Calculated properties

Compound & Functional & Result \\
\hline
hexagonal MoC(10$\bar{1}$0)/tetragonal Co$_2$B(101) junction & r2SCAN+rVV10 & work of separation 4.77 J/m²; shortest distance across 1.63 Å; contact potential 0.980 eV \\
Na(110)/ε-TaN-type TaN(11$\bar{2}$0) & r2SCAN+rVV10 & work of separation 1.17 J/m²; work of adhesion (at most twice the metal's surface energy) 0.526 J/m²; contact angle 0 degrees; spacing 2.23 Å \\